First-principles data

| formula | case | theory | remark | ¹¹⁵In quadrupolar coupling constant C_Q [MHz] | asymmetry parameter η of the electric field gradient tensor |
|---|---|---|---|---|---|
| a-InGaZnO$_{4}$ (cooling rate 270 K/ps) | In atom (bonded to 5 O at 2.04 to 2.26 Å), quenched, defect-free, sample ID 4 | DFT (r2SCAN) | such values missed their lab check, which had only other elements; a learned potential made the glass | -199 | 0.32 |